Calculated properties

We ran revPBE on SiC (P63/mmc) (remark: doubtful: it includes the strain energy of another functional's geometry) and found that its ΔE (vs. P3m1 phase) is 794.2 meV atom⁻¹.